Calculated properties

a mean-field microkinetic model on rev-vdW-DF2 (worse than guessing on published processes) run on thermal ALD of HfSi on Si-terminated HfSi(210) (axes b < c < a) from Hf(CH3)2Cp2, then SiH3CH3, doses: 10 Pa for 2 s then 100 Pa for 10 s, with 5 s purges (remark: this model missed its lab check; the model has no sink for the precursor's carbon, so any that stays limits growth; no growth of HfSi, with solid SiC favoured; that may be false, as this functional puts deposition too far uphill) finished: net areal density of Hf atoms added per cycle at 400 °C = 0.00 atoms/nm², net areal density of Si atoms added per cycle at 400 °C = 0.00 atoms/nm²